Computed values

AgCu2Pt (Fm-3m) / EAM (force field) / lowest optical phonon frequency at Γ (imaginary shown as negative): 128.6 1/cm
Br4CdLi2 (P-42m) / r²SCAN / lowest optical phonon frequency at Γ (imaginary shown as negative): 47.79 1/cm / mean clamped-ion dielectric constant: 2.970 / static refractive index n(0) averaged over directions: 1.723 / Δn (n_e − n_o): 0.011
NbMoN (P4/nmm) / HSE06 / lowest optical phonon frequency at Γ (imaginary shown as negative): 145.3 1/cm
aluminum orthophosphate (P21), -1.2% biaxial strain in the (001) plane / r²SCAN / lowest optical phonon frequency at Γ (imaginary shown as negative): 48.02 1/cm